Calculated properties

* silicon dioxide (SiO2) (C2/m, no. 12): r²SCAN, of the electrons alone, at long wavelengths birefringence Δn 0.016, index of refraction (n) 1.547; vs lab value: SiO2 (phase not stated): size of the birefringence = 0.009; SiO2 (tridymite): refractive index = 1.47 (average)
* SrZrN2 (R-3m, no. 166): r²SCAN, of the electrons alone, at long wavelengths birefringence Δn 0.206, index of refraction (n) 3.018
* perovskite KMgF3 (Pm-3m): r²SCAN, of the electrons alone, at long wavelengths birefringence Δn 0.000, index of refraction (n) 1.426; vs lab value: refractive index = 1.404 (at 632.8 nm)
* Cd(SCN)2 (C2/m): r²SCAN, of the electrons alone birefringence Δn 0.433, index of refraction (n) 1.852
* AgBi2Se3Cl (P2_1/m, no. 11): r²SCAN, of the electrons alone, at long wavelengths birefringence Δn 0.791, index of refraction (n) 3.638
* SrAl2O(BO3)2 (R-3c, no. 167): r²SCAN, of the electrons alone, at long wavelengths birefringence Δn 0.071, index of refraction (n) 1.539
* CsAu3Se2 (P-3m1, no. 164): r²SCAN, of the electrons alone, at long wavelengths birefringence Δn 0.313, index of refraction (n) 2.464
* Tl2SnS3 (C2/m): r²SCAN, of the electrons alone, at long wavelengths birefringence Δn 0.105, index of refraction (n) 2.756
* CsBi3S5 (Pnma): r²SCAN, of the electrons alone, at long wavelengths birefringence Δn 0.490, index of refraction (n) 2.941
* diaoyudaoite (sodium beta-alumina): HSE06, of the electrons alone, at long wavelengths birefringence Δn 0.046, index of refraction (n) 1.624; vs lab value: refractive index = 1.64 (β-Al2O3, hexagonal, at 589 nm, along c)
* Ba(N3)2 (C2/m): HSE06, of the electrons alone, at long wavelengths birefringence Δn 0.462, index of refraction (n) 1.622
* ordered K1.5Na0.5AuAs (C2/m, no. 12): r²SCAN, of the electrons alone, at long wavelengths birefringence Δn 0.733, index of refraction (n) 2.631
* K2TeS2 (Imm2, no. 44): r²SCAN, of the electrons alone, at long wavelengths birefringence Δn 0.816, index of refraction (n) 2.250
* magnesium oxalate (MgC2O4) (P2_1/c, no. 14): HSE06, of the electrons alone, at long wavelengths birefringence Δn 0.163, index of refraction (n) 1.603
* LiAlGeO4 (P6_422, no. 181): r²SCAN, of the electrons alone, at long wavelengths birefringence Δn 0.001, index of refraction (n) 1.566
* Pb3I2Cl4 (R-3m, no. 166): r²SCAN, of the electrons alone, at long wavelengths birefringence Δn 0.160, index of refraction (n) 2.182